Simulation summary

the reaction Hf(N(CH3)2)* → Hf(CH3NCH2)* + H* on Si-terminated HfSi(210) (axes b < c < a) was studied in harmonic transition-state theory on r²SCAN+rVV10//rev-vdW-DF2 (remark: the same calculation in rev-vdW-DF2 missed its lab check on barriers; the barrier may be too low, as DFT didn't follow the whole path), where its lg(k_fwd/s⁻¹) at 200 °C equals 5.6, its lg(k_fwd/s⁻¹) at 300 °C equals 7.1, its lg(k_fwd/s⁻¹) at 400 °C equals 8.1 and its 300 °C reverse rate constant per site at unit coverages, log10(k/s⁻¹) equals 7.3. Within r²SCAN+rVV10, a shorted capacitor of polar (Pca21) HfO2 (001) between Ti-ended TiN(111) electrodes (8 cation planes thick, rock-salt TiN strained to fit the film, abrupt single-domain model, polarization counted from cubic fluorite, with 1/2 O removed for each outermost cation at its top interface, at the bottom electrode) (remark: this method missed its lab check; electrons in the film probably pin an interface's barrier; includes any change in the interface's bonding) is found to have a ferroelectric modulation of the electron barrier height (polarisation away from minus towards the electrode) of -0.26 eV.